Task: estimate the r²SCAN on PBEsol geometries result for random substitution of ruthenium by silicon in Ru$_2$Si (#62) (6.2 defects per 100 lattice sites, i.e. 9% of the Ru sublattice).
Answer: approximate Si share of the projected DOS at the Fermi level 2 % and approximate Ru share of the projected DOS at the Fermi level 98 %

Q: What does r²SCAN on PBEsol geometries give for random substitution of silicon by chromium in Cr$_3$Si (#223) (6.2 defects per 100 lattice sites, i.e. 25% of the Si sublattice)?
A: The approximate Cr share of the projected DOS at the Fermi level is 100 % and the approximate Si share of the projected DOS at the Fermi level is 0.0 %.

Q: What does r²SCAN on PBEsol geometries give for random substitution of titanium by phosphorus in Ti (#194) (concentration of 3.1 per 100 host sites)?
A: The approximate Ti share of the projected DOS at the Fermi level is 100 % and the approximate P share of the projected DOS at the Fermi level is 0.0 %.

Task: estimate the r²SCAN on PBEsol geometries result for random substitution of tungsten by silicon in W (#229) (concentration of 3.0 per 100 host sites).
Answer: approximate W share of the projected DOS at the Fermi level 100 % and approximate Si share of the projected DOS at the Fermi level 0.0 %

Q: What does r²SCAN on PBEsol geometries give for a random distribution of interstitial carbon in NiSi (#62) (c = 12.0/100 per lattice site, initialized at the position found in a DFT site search) (remark: the interstitials may not be on their most stable site; a cell changed shape, which a film might not allow; not fully relaxed)?
A: The approximate Ni share of the projected DOS at the Fermi level is 79 %, the approximate Si share of the projected DOS at the Fermi level is 15 % and the approximate C share of the projected DOS at the Fermi level is 6 %.

Q: What does r²SCAN on PBEsol geometries give for randomly placed B atoms on Si sites in NiSi2 (Fm-3m) (2.9 per 100 lattice sites, or 4% of the Si sites)?
A: The approximate Ni share of the projected DOS at the Fermi level is 65 %, the approximate Si share of the projected DOS at the Fermi level is 33 % and the approximate B share of the projected DOS at the Fermi level is 2 %.

Q: What does r²SCAN on PBEsol geometries give for randomly distributed Co vacancies in CoSi (#198) (12.0 defects per 100 lattice sites, i.e. 24% of the Co sublattice)?
A: The approximate Co share of the projected DOS at the Fermi level is 89 % and the approximate Si share of the projected DOS at the Fermi level is 11 %.

Task: estimate the r²SCAN on PBEsol geometries result for randomly placed interstitial O atoms in TiSi2 (Cmcm) (3.0 per 100 lattice sites).
Answer: approximate Ti share of the projected DOS at the Fermi level 82 %, approximate Si share of the projected DOS at the Fermi level 17 % and approximate O share of the projected DOS at the Fermi level 1 %